{"formula": "zinc-blende GaP", "case": "Ga vacancy defect, charge -1, spin 1, about C3v symmetry, nucleus: Ga with 4 P at 2.36 to 2.37 Å, 4.58 Å from the atom with the most spin, mean of 6 alike", "xc": "HSE06", "remark": "the isotropic part lacks core polarization", "principal ⁶⁹Ga hyperfine value (smallest in size) [MHz]": -4.09, "principal ⁶⁹Ga hyperfine value (middle in size) [MHz]": -4.26, "principal ⁶⁹Ga hyperfine value (largest in size) [MHz]": -4.53}
{"formula": "bare (-111) surface of monoclinic HfO2", "case": "O atom (in ClMoO2; bonded to Mo, and to Hf of the surface; O-Mo 1.76 Å, O-surface Hf 2.29 Å) of the adsorbed product of the step MoO2Cl2 → MoO2Cl* + Cl*, coverage 0.76 per nm²", "xc": "r2SCAN on r2SCAN+rVV10 geometries", "remark": "the product may have lower forms", "Bader charge of O (ground state) [e]": -0.98, "Bader charge of O (with the core hole, counting its charge) [e]": -0.65, "adsorbate's gain of Bader electrons with the core hole (which overstates the charge transfer)": 0.38}
{"formula": "shorted BaTiO3 FeCAP (P4mm phase, (001) orientation) with RuO2-terminated SrRuO3(001) on both sides", "case": "17 cation planes thick, ending in BaO, cubic perovskite SrRuO3 strained to fit the film, abrupt single-domain model, with Ca in place of all the outermost cations at its top interface, polarized toward the top interface", "xc": "RPBE on r2SCAN+rVV10 geometries", "remark": "the same calculation in HSE06 missed its lab check; sensitive to spin; a band edge may be pinned at the Fermi level", "electron barrier (interface that the polarization points away from) [eV]": 0.89, "electron barrier (interface that the polarization points toward) [eV]": 0.20, "hole barrier (interface that the polarization points away from) [eV]": 1.00, "hole barrier (interface that the polarization points toward) [eV]": 1.68}
{"formula": "C", "sg": "Fd-3m", "case": "Ge at a substitutional site, neutral", "xc": "HSE06 (partly with r2SCAN force constants) + T-matrix and Boltzmann transport", "remark": "the same calculation in r2SCAN missed its lab check", "lattice thermal conductivity at 300 K (1e17 defects/cm³) [W/(m K)]": 2590, "lattice thermal conductivity at 300 K (1e18 defects/cm³) [W/(m K)]": 2400, "lattice thermal conductivity at 300 K (1e19 defects/cm³) [W/(m K)]": 1670, "lattice thermal conductivity at 300 K (1e20 defects/cm³) [W/(m K)]": 637}
{"formula": "an isolated pair of neutral Ti atoms", "case": "lowest electronic state found, head-on collision, by centre-of-mass energy", "xc": "scalar-relativistic ωB97M-V", "remark": "not checked against measurements", "distance of closest approach (at 1000 eV) [Å]": 0.4899, "distance of closest approach (at 3000 eV) [Å]": 0.3281}
{"formula": "F⁻-induced Si–O bond scission in the SiO2 model cluster Si(OSiH3)2Cl-OSiH3 in water", "case": "3 further explicit waters, etchant at 1 mol/L, associative path", "xc": "ωB97M-V/SMD//B3LYP-D4", "remark": "this method missed its lab check; a lower path may exist", "gas-phase electronic part of the Gibbs energy barrier at 25 °C [kJ/mol]": 76.2, "continuum solvation part of the Gibbs energy barrier at 25 °C [kJ/mol]": 15.0, "zero-point part of the Gibbs energy barrier at 25 °C [kJ/mol]": -2.9, "thermal enthalpy part of the Gibbs energy barrier at 25 °C [kJ/mol]": -3.7, "entropic (-TΔS) part of the Gibbs energy barrier at 25 °C [kJ/mol]": 6.9}
{"formula": "cyclo[CCCCHCH] adsorbed on Sc/Si-terminated ScSi(010) (axes c < a < b)", "xc": "r2SCAN+rVV10//rev-vdW-DF2", "remark": "the same calculation in rev-vdW-DF2 missed its lab check", "formation energy (against CH4(g) and H2(g)) [eV]": 6.70}
{"formula": "the reaction N2H4* → NH2NH* + H* on Ru(0001) precovered with 1.3 PhEt per nm²", "case": "1.59 nm² cell, PhEt: ethylbenzene", "xc": "harmonic transition-state theory on rev-vdW-DF2", "remark": "this method missed its lab check on clean surfaces' barriers", "log10 of the forward rate constant in s⁻¹ (200 °C)": 6.5, "log10 of the forward rate constant in s⁻¹ (300 °C)": 7.7, "log10 of the forward rate constant in s⁻¹ (400 °C)": 8.6, "log10 of the backward rate constant in s⁻¹ (300 °C, per site at unit coverages)": 0.2}
{"formula": "formation of one Zn adatom and one surface-bound acac ligand from Zn(acac) adsorbed on Ir(111)", "case": "acac: acetylacetonate", "xc": "rev-vdW-DF2", "Zn-O distance in the transition state (breaking bond) [Å]": 2.50, "magnitude of the transition state's imaginary frequency (rigid slab) [cm-1]": 48, "net Bader charge on the adsorbate in the transition state [e]": 0.05, "zero-point correction to the forward barrier [eV]": -0.02}
{"formula": "α-quartz SiO2", "sg": "P3221", "case": "O vacancy defect next to an O vacancy defect, charge +1, spin 1/2, about C1 symmetry, nucleus: Si with 3 O at 1.62 to 1.64 Å and 1 Si at 2.41 Å, 2.41 Å from the atom with the most spin", "xc": "DD-PBE0 on HSE06 geometries", "remark": "this charge is never the stable one; the isotropic part lacks core polarization", "isotropic ²⁹Si hyperfine coupling a [MHz]": -282, "axial ²⁹Si hyperfine coupling b (A∥ = a + 2b) [MHz]": -13.9}
{"formula": "the gas-phase reaction AlH2(tBu) → AlH2 + tBu", "xc": "a collision-limit estimate on PBE0-D3(BJ)", "remark": "not checked against measurements", "log10 of an upper bound on the high-pressure rate constant in s⁻¹ (200 °C)": -10.6, "log10 of an upper bound on the high-pressure rate constant in s⁻¹ (300 °C)": -5.5, "log10 of an upper bound on the high-pressure rate constant in s⁻¹ (400 °C)": -2.0}
{"formula": "B-O bond cleavage in [BF(OH)2-OH]⁻ by HF in aqueous solution", "case": "3 further explicit waters, etchant at 1 mol/L, dissociative path", "xc": "PBE0-D3(BJ)/SMD//B3LYP-D4", "remark": "this method missed its lab check; the change with temperature is unreliable", "log10 of the Eyring rate per bond in s⁻¹ (80 °C, 1 mol/L of etchant)": 6.9}
{"formula": "gaseous CrF4⁺", "case": "doublet, cation of: chromium tetrafluoride", "xc": "ωB97X-D3(BJ)", "Hirshfeld charge on the Cr atom [e]": 1.15, "Hirshfeld charge on each F atom [e]": -0.04, "Hirshfeld spin population on the Cr atom": 0.89, "Hirshfeld spin population on each F atom": 0.03}
{"formula": "B-doped layered hexagonal GaN (4.17% of cation sites, layers held flat)", "case": "stress-free, one quasi-random Ga46B2N48 cell", "xc": "PBEsol", "remark": "not checked against measurements", "energy relative to the wurtzite phase [meV per formula unit]": 453.5}
{"formula": "Si–Si bond scission by OH⁻ in water for the silicon model cluster Si(OH)F2–SiH3", "case": "3 further explicit waters, etchant at 1 mol/L, associative path", "xc": "DLPNO-CCSD(T)/CBS//B3LYP-D4 plus ωB97M-V/SMD solvation", "remark": "this method missed its lab check", "Gibbs energy barrier at 25 °C (largest rise from the reactants or any minimum reached first) [kJ/mol]": 60.1, "log10 of the Eyring rate per bond in s⁻¹ (25 °C, 1 mol/L of etchant)": 2.3}
{"formula": "gas-phase ion-pair formation e⁻ + Ga(C5Me5) → Ga⁺ + C5Me5⁻ + e⁻", "xc": "PBE0-D3(BJ)//ωB97X-D3(BJ)", "remark": "not checked against measurements", "thermochemical threshold energy at 0 K [eV]": 8.13}
{"formula": "gaseous Co(dmamp)2", "case": "dmamp: 1-dimethylamino-2-methyl-2-propoxo", "xc": "PBE0-D3(BJ)", "dipole moment [D]": 0.05, "HOMO energy [eV]": -5.17, "theoretical HOMO-LUMO gap [eV]": 4.92, "zero-point energy [kJ/mol]": 1057.5, "standard entropy at 298 K [J/(mol K)]": 597, "harmonic wavenumber of the strongest infrared band [cm-1]": 3014}
{"formula": "gas-phase electron-impact dissociative ionization RhI4 + e⁻ → I⁺ + RhI3 + 2e⁻", "xc": "CCSD(T)//ωB97X-D3(BJ)", "remark": "not checked against measurements; includes a large, rough spin-orbit shift; a ground state's spin is unsure", "thermochemical threshold energy at 0 K [eV]": 11.58}
{"formula": "polar orthorhombic (Pca21) Hf0.5Zr0.5O2 with Mg on 3.12% of the cation sites and compensating vacancies on 1.56% of the O sites", "case": "stress-free, one quasi-random Zr16Hf15MgO63 cell, single domain, axis 1 the long one and 3 along the polarization as counted from fluorite", "xc": "PBEsol", "remark": "not checked against measurements", "piezoelectric constant d33 [pm/V]": -1.9, "piezoelectric constant d31 [pm/V]": -2.2, "piezoelectric constant d32 [pm/V]": -2.6, "piezoelectric constant d15 [pm/V]": -2.8, "piezoelectric constant d24 [pm/V]": 8.9, "piezoelectric constant d33,f of a clamped film (along c) [pm/V]": -3.40}
{"formula": "ZnInGaO4", "sg": "R3m", "case": "Ga-site B, ordered model, neutral, 1e20 defects/cm³, averaged over directions", "xc": "HSE06 (partly with r2SCAN force constants) + T-matrix and Boltzmann transport", "remark": "the same calculation in r2SCAN missed its lab check; the real, disordered material conducts heat much less well", "lattice thermal conductivity at 300 K (free paths limited by boundaries to 20 nm) [W/(m K)]": 4.90, "lattice thermal conductivity at 300 K (free paths limited by boundaries to 100 nm) [W/(m K)]": 8.45, "lattice thermal conductivity at 300 K (free paths limited by boundaries to 1000 nm) [W/(m K)]": 14.5}
{"formula": "W-doped In2O3 (Ia-3, 6.25% of In sites substituted, 1.9×10²¹ cm⁻³)", "case": "periodic array of neutral dopants, site beside 6 O, at the undoped r2SCAN lattice, site symmetry 2, no spin-orbit coupling", "xc": "LAK on r2SCAN geometries", "remark": "not checked against measurements; another form is close in energy, and other methods may prefer it", "band velocity relative to the undoped band's (corrected for the array's band folding, at the Fermi surface)": 0.93, "spectral weight kept by the unfolded band (at the Fermi surface) [%]": 87, "share of the band on W (at the Fermi surface) [%]": 7.3, "share of the band on the replaced atom before doping (at the Fermi surface) [%]": 3.4}
{"formula": "adsorbed layer of Al atoms on Co(0001)", "case": "0.85 nm² cell", "xc": "RPBE//rev-vdW-DF2", "remark": "not checked against measurements", "mean formation energy per adsorbate (1.2 per nm², against Al(s)) [eV]": 0.01, "mean formation energy per adsorbate (9.4 per nm², against Al(s)) [eV]": -0.51, "mean formation energy per adsorbate (11.8 per nm², against Al(s)) [eV]": -0.54, "mean formation energy per adsorbate (14.1 per nm², against Al(s)) [eV]": -0.53, "mean formation energy per adsorbate (15.3 per nm², against Al(s)) [eV]": -0.50, "mean formation energy per adsorbate (18.8 per nm², against Al(s)) [eV]": -0.13}
{"formula": "gas-phase reaction BMe2(StBu) → BMe2(SH) + Me2C=CH2", "xc": "CCSD(T)//PBE0-D3(BJ)", "remark": "not checked against measurements", "reaction enthalpy at 298 K [kJ/mol]": 69.2}
{"formula": "dissociative (e,2e) ionization of gas-phase Ca(O2CH) to Ca⁺ and neutral O2CH", "xc": "ωB97M-V//ωB97X-D3(BJ)", "remark": "not checked against measurements", "thermochemical threshold energy at 0 K [eV]": 10.75}
{"formula": "reaction Mo((CH3)3CN)2Cl2(g) + 8 O2(g) → Mo(s) + 8 CO(g) + N2(g) + 2 HCl(g) + 8 H2O(g)", "xc": "optB88-vdW//rev-vdW-DF2", "remark": "this method missed its lab check, putting depositions too far uphill", "electronic reaction energy [eV]": -20.54, "reaction free energy with each gas at 1 bar (200 °C) [eV]": -28.50, "reaction free energy with each gas at 1 bar (300 °C) [eV]": -30.02, "reaction free energy with each gas at 1 bar (400 °C) [eV]": -31.53}
{"formula": "amorphous InGaZnO_x (In/Ga/Zn molar ratio 1/2/1)", "case": "O atom (neighbours Ga at 1.85 Å (which has 4 O), In at 2.03 Å (4 O), In at 2.13 Å (5 O); 5.2 Å from the defect) at an O vacancy holding one H (charge 0; as H on metal; the missing O was bonded to 1 In and 2 Ga; nearest metals Ga at 1.9 Å, In at 2.1 Å, Ga at 2.6 Å, Zn at 2.7 Å and In at 3.3 Å)", "xc": "LAK on r2SCAN geometries", "remark": "not checked against measurements; a learned potential made the glass; this form is never the stable one in HSE06", "isotropic ¹⁷O hyperfine coupling [MHz]": -25.6, "principal ¹⁷O hyperfine value (smallest in size) [MHz]": -17.3, "principal ¹⁷O hyperfine value (middle in size) [MHz]": -17.6, "principal ¹⁷O hyperfine value (largest in size) [MHz]": -42.0}
{"formula": "amorphous InGaZnO_x (In/Ga/Zn molar ratio 1/1/2)", "case": "O atom (neighbours Ga at 1.95 Å (which has 4 O), In at 2.08 Å (6 O), In at 2.12 Å (5 O), Zn at 2.43 Å (4 O); 2.47 Å from the defect) at interstitial H (charge -1; as H on metal; nearest metals Zn at 1.7 Å, Ga at 1.7 Å, Zn at 2.9 Å, Zn at 3.0 Å and In at 3.3 Å)", "xc": "r2SCAN ΔSCF", "remark": "not checked against measurements; a learned potential made the glass; usually not the lowest form at this charge; includes a lasting rearrangement of the glass; without the cell's charged background, about 0.2 eV higher per unit of positive charge", "core-level O 1s binding-energy shift (relative to its element's mean in the defect-free film) [eV]": -0.48}
{"formula": "the reaction CH3CH* → CH2CH* + H* on Ru/Si-terminated CsCl-type RuSi(110)", "xc": "optB88-vdW//rev-vdW-DF2", "remark": "the same calculation in rev-vdW-DF2 missed its lab check", "activation barrier from the adsorbed reactant [eV]": 0.47}
{"formula": "hexagonal wurtzite AlN containing indium on 16.7% of cation sites, arranged as whole columns along [0001]", "case": "stress-free, Al40In8N48 cell", "xc": "PBEsol", "remark": "the same calculation in r2SCAN+rVV10 missed its lab check", "electromechanical coupling kt² [%]": 6.3}
{"formula": "wurtzite AlN with Y on 50% of the cation sites", "case": "stress-free, one quasi-random Al24Y24N48 cell", "xc": "HSE06", "remark": "the same calculation in r2SCAN+rVV10 missed its lab check", "optical permittivity perpendicular to c": 5.14, "optical permittivity along c": 5.27}
{"formula": "gas-phase reaction SeH(NiPr2) → SeH(NHiPr) + propene", "xc": "transition-state theory on r2SCAN-D4//PBE0-D3(BJ)", "remark": "not checked against measurements", "log10 of the high-pressure rate constant in s⁻¹ (200 °C)": -12.4, "log10 of the high-pressure rate constant in s⁻¹ (300 °C)": -7.9, "log10 of the high-pressure rate constant in s⁻¹ (400 °C)": -4.6}
{"formula": "c-Si", "case": "Te at a substitutional site next to the O interstitial, charge +1, Cs symmetry, local vibrational mode: the 2nd highest of 2, mostly of atoms other than the defect's O", "xc": "r2SCAN", "harmonic wavenumber [cm-1]": 632, "harmonic wavenumber (64-site cell, one k-point) [cm-1]": 645, "harmonic wavenumber (¹⁸O in place of ¹⁶O at the defect's O) [cm-1]": 630}